Computed values

Calculations on a (0001) slab of Co2 Se3 (thickness ~10 Å, Fe replacing the outermost Co atoms) with rVV10 (remark: doubtful: the cells may differ in a second way, such as a distortion that only some of them made, so their differences needn't come from the stated change) yield a density of states N(E) averaged over approximately EF ± 0.2 eV of 0.588 states/eV per atom.
Calculations on the Ru1 V2 (10-10) surface in P-3m1 (thickness t = 10.7 Å) with HSE06 yield a work function of 4.0 eV.